First-principles data

Crystal; System; Functional; Remark; Result
gas-phase reaction Al(CH3CH(CH2)CH3)2(hfac) → Al(CH3CH(CH2)CH3)(hfac)(CH3) + CH3CHCH2; hfac: hexafluoroacetylacetonate; r2SCAN-D4//PBE0-D3(BJ); the same calculation in ωB97M-V missed its lab check on main-group barriers; one-step enthalpy of activation, 298 K 202.8 kJ mol⁻¹
silica; O PKA, α-quartz structure, bonded to 2 Si, 180-atom cell at 0 K, kicked along [-0.02 0.02 0.01 -1], 43° from pointing at a bonded neighbour, on a line that passes 1.1 Å from the Si atom 1.2 Å ahead, one trajectory after a recoil of 22.6 eV; r2SCAN molecular dynamics; -; "potential energy relative to the perfect crystal at 27.8 fs 14.63 eV; potential energy relative to the perfect crystal at 41.33 fs 15.92 eV; potential energy relative to the perfect crystal at 64.57 fs 17.68 eV; potential energy relative to the perfect crystal at 93.65 fs 16.30 eV; potential energy relative to the perfect crystal at 141.48 fs 15.27 eV; potential energy relative to the perfect crystal at 208.79 fs 13.83 eV"
the reaction CHOH* → HCO* + H* on Mo(110); -; rev-vdW-DF2; not checked against measurements; energy of reaction with all species adsorbed separately -1.48 eV
SiCl2F adsorbed on Si-terminated hexagonal MoSi2(10-11); -; rev-vdW-DF2; -; "minimum adsorbate–surface Si–Mo distance 2.56 Å; F–Si bond length in the adsorbate 1.65 Å; longest Si-Cl bond length in the adsorbate 2.13 Å"
aluminum nitride; vacancy–Be complex (V_Al–Be_Al), net spin 0 μB at charge 0 and 1 μB at charge -1; DD-r2SCAN; "the spin is unsure; may be a broken-symmetry spin state"; "total mass-weighted distortion ΔQ (0/-1) 1.28 amu^½ Å; max. atomic displacement, 0/-1 0.15 Å"
AlMe3 adsorbed on Ge(100)-(2×1), with one Cl on each dimer atom; coverage 0.78 per nm², reacted: split into AlC2H6Cl (with Cl from the surface, on Cl) and CH3 (on Ge), 1 Al-C bond opened; RPBE-D3//r2SCAN+rVV10; "not checked against measurements; counts from the monomer, though the vapour can be largely dimers; other products may be lower"; E_ads for reactive adsorption from the gas phase (negative if exothermic) -1.40 eV
a-InGaZnO (In:Ga:Zn = 1:2:1); "O atom (bonded to 3 Ga; 3.22 Å from the defect) at an O vacancy (charge +2; the missing O was bonded to 1 In, 2 Ga and 1 Zn; nearest metals Ga at 2.4 Å, Zn at 2.5 Å, In at 2.5 Å, Ga at 2.8 Å and Ga at 3.6 Å)"; HSE06 on r2SCAN geometries; "such values missed their lab check; a learned potential made the glass"; ¹⁷O NMR quadrupolar coupling parameter C_Q 3.48 MHz
clean p(2×2)-reconstructed Si(100) surface with asymmetric dimers; "band of the C-H stretch of CH2 bonded to C and N (the higher in wavenumber of 2 such; 2 modes per cell) at the reacting site after the step Hf(NEtMe)4 → Hf(NEtMe)3* + NEtMe*, 1.2 nm² cell"; PBEsol; the product may have lower forms; harmonic freq. (intensity-weighted avg.) 2947 cm⁻¹